DyZnTl in P6_3/mmc | r²SCAN | average volume per atom: 23 Å³/atom
YbGeTeO6 in P312 | r²SCAN | average volume per atom: 12 Å³/atom